Task: estimate the DFT (r2SCAN) result for Th diffusion along the Σ11 (113)[1-10] symmetric tilt grain boundary in fcc Ir (remark: this method missed its lab check).
Answer: ΔE_seg (reference: most stable solute site in bulk Ir, negative = segregation favored) -2.93 eV